Calculated properties

| Compound | Space group | Case | Functional | Remark | Result |
|---|---|---|---|---|---|
| plutonium(III) chloride (PuCl3) | - | Te_Cl (2-fold site) in a sheet, on 1 of 24 sublattice sites | PBEsol | - | work function 5.5 eV |
| Ag3Cl4F2 | Imm2 | - | SCAN+rVV10 | - | density of states within about 0.4 eV of the Fermi level 0.637 states/eV per atom |
| V4W5 | I4/mmm | Ti substituting for V, 25% Ti | r2SCAN | - | lattice constant a 9.308 Å; lattice constant c 3.113 Å; mean distance from the doped site to its 8 nearest neighbours 2.729 Å; change in volume per atom 2.330 % |
| BiAs3Se6 | P2_1/m | (010) surface plane, slab thickness = 5.7 Å | HSE06 | doubtful: it includes the strain energy of another functional's geometry | surface energy 0.3 J/m2 |